crystal & symmetry & case & functional & result \\
\hline
orthorhombic BrCl$_{3}$Sn & Pmn2$_{1}$ & under 1.5 GPa & HSE06+D3 & maximum distance from Cl to its first-shell neighbors 2.289 Å; relative change in volume ΔV/V$_{0}$ -17.78 % \\
orthorhombic CH$_{3}$Cl & Cmc2$_{1}$ & under 3 GPa & HSE06+D3 & maximum distance from Cl to its first-shell neighbors 1.766 Å; relative change in volume ΔV/V$_{0}$ -19.04 % \\
HHgCl3 & P-1 & - & HSE06+D3 & maximum distance from Cl to its first-shell neighbors 2.378 Å \\
triclinic BrClN & P-1 & (100) plane strained biaxially by +1.6% & HSE06+D3 & maximum distance from Cl to its first-shell neighbors 2.372 Å \\
orthorhombic BrCl$_{3}$PdTl$_{2}$ & Amm2 & -0.8% uniaxial deformation along [001] & r2SCAN & maximum distance from Cl to its first-shell neighbors 2.332 Å; average transverse strain 0.241 % \\
triclinic Cl$_{6}$PdS$_{2}$ & P-1 & under 3 GPa & HSE06+D3 & maximum distance from Cl to its first-shell neighbors 2.291 Å; relative change in volume ΔV/V$_{0}$ -15.92 % \\
orthorhombic ordered PbSbO$_{2}$Br$_{0.5}$Cl$_{0.5}$ & Amm2 & - & r2SCAN & maximum distance from Cl to its first-shell neighbors 3.766 Å \\
monoclinic Br$_{3}$ClCsInRb$_{2}$ & Pm & (001) plane strained biaxially by +0.8% & r2SCAN & maximum distance from Cl to its first-shell neighbors 3.565 Å; strain perpendicular to the (001) plane -1.059 % \\
monoclinic BrClFr & C2/m & under 4 GPa & r2SCAN & maximum distance from Cl to its first-shell neighbors 2.759 Å; relative change in volume ΔV/V$_{0}$ -20.22 % \\
monoclinic ordered In$_{0.5}$Al$_{0.5}$Cl$_{3}$ & C2 & (001) plane strained biaxially by +0.5% & HSE06+D3 & maximum distance from Cl to its first-shell neighbors 2.528 Å; strain perpendicular to the (001) plane -0.124 % \\
monoclinic Cl$_{3}$IPt & C2/m & (001) plane strained biaxially by -2.4% & rVV10 & maximum distance from Cl to its first-shell neighbors 2.460 Å; strain perpendicular to the (001) plane 2.701 % \\
orthorhombic Cl$_{3}$F & Cmc2$_{1}$ & under 2 GPa & HSE06+D3 & maximum distance from Cl to its first-shell neighbors 1.967 Å; relative change in volume ΔV/V$_{0}$ -21.23 % \\
monoclinic RbTaSCl4 & C2, No. 5 & +1% biaxial strain in the (010) plane & PBEsol & maximum distance from Cl to its first-shell neighbors 2.368 Å; strain perpendicular to the (010) plane -0.746 % \\
monoclinic ClHK$_{2}$O & P2$_{1}$/m & -1% uniaxial deformation along [001] & r2SCAN & maximum distance from Cl to its first-shell neighbors 3.651 Å; average transverse strain 0.272 % \\
K2HfCl2I4 & C2/m & -1.2% uniaxial strain along [001] & r2SCAN & maximum distance from Cl to its first-shell neighbors 2.427 Å; average transverse strain 0.354 % \\
triclinic C$_{2}$ClNO & P-1 & under 6 GPa & r2SCAN+D3(BJ) & maximum distance from Cl to its first-shell neighbors 1.712 Å; relative change in volume ΔV/V$_{0}$ -24.88 % \\
TaGaSeCl4 & C2 & -1% uniaxial strain along [100] & r2SCAN+rVV10 & maximum distance from Cl to its first-shell neighbors 2.361 Å; average transverse strain 0.330 % \\
BrCl & Cmcm & +0.5% biaxial strain in the (100) plane & HSE06+D3 & maximum distance from Cl to its first-shell neighbors 2.373 Å \\
monoclinic ClN$_{3}$Pb & P2$_{1}$/m & +1.6% uniaxial deformation along [001] & r2SCAN & maximum distance from Cl to its first-shell neighbors 3.547 Å; average transverse strain -0.485 % \\
orthorhombic ordered K$_{0.25}$Rb$_{0.75}$ClF & Amm2 & - & HSE06 & maximum distance from Cl to its first-shell neighbors 2.505 Å \\
orthorhombic ordered LaBr$_{2}$I$_{0.5}$Cl$_{0.5}$ & Amm2 & under 2 GPa & r2SCAN & maximum distance from Cl to its first-shell neighbors 2.841 Å; relative change in volume ΔV/V$_{0}$ -10.65 % \\
monoclinic Cl$_{4}$La$_{4}$SSe$_{3}$ & Pm & (001) plane strained biaxially by +1.2% & r2SCAN & maximum distance from Cl to its first-shell neighbors 3.786 Å; strain perpendicular to the (001) plane -0.921 % \\
monoclinic Cl$_{2}$HfI$_{4}$Rb$_{2}$ & C2/m & +0.5% uniaxial deformation along [100] & HSE06 & maximum distance from Cl to its first-shell neighbors 2.424 Å \\
monoclinic AgBrCl & P2$_{1}$/m & -1% uniaxial deformation along [010] & r2SCAN+D3(BJ) & maximum distance from Cl to its first-shell neighbors 2.476 Å; average transverse strain 0.378 % \\